Simulation summary

* Nb3MoRu (C2/c), tungsten incorporated on the molybdenum sublattice (W_Mo), 1 in every 6 substituted: optB88-vdW N(E) within ~0.4 eV of EF 0.588 states/eV per atom